Calculated properties

Mn2Co3Ga (#164) by PBEsol+DMFT → maximum PM-phase persistent d-shell moment 3.236 μB, largest instantaneous d-electron local moment 3.457 μB
Mo3Nb (#63) by GGA-PBEsol → cell volume per atom 16 Å^3/atom
RbMg4As3 (P4/mmm) by r2SCAN meta-GGA → cell volume per atom 26 Å^3/atom
CaPdAl2Ge (I4mm) by optB88-vdW → formation energy per atom -0.7 eV atom⁻¹
WMoCo (#156) by rSCAN → density of electronic states g(E) within roughly 0.2 eV on either side of the Fermi level 0.710 states/eV per atom, Fermi velocity averaged over the Fermi surface 4.855 10⁵ m/s, spin polarization ratio near the Fermi energy 2.23 %, highest spin moment of any atom 1.655 μB
Ti3Co7 (C2/m) by LDA (VWN) → density of electronic states g(E) within roughly 0.2 eV on either side of the Fermi level 1.150 states/eV per atom
HfMnAu6 (#12), +3.6% uniaxial strain along [010], other dimensions held by HSE06 hybrid DFT → density of electronic states g(E) within roughly 0.2 eV on either side of the Fermi level 0.285 states/eV per atom, spin polarization ratio near the Fermi energy 1.84 %, highest spin moment of any atom 4.647 μB, strain energy per atom 11.36 meV per atom, uniaxial stress (tension positive) 5.504 GPa
TiIrO3 (#166) by PET-OMat-S (machine-learned potential) (remark: without LO-TO splitting) → ω_max(Γ) 754 cm⁻¹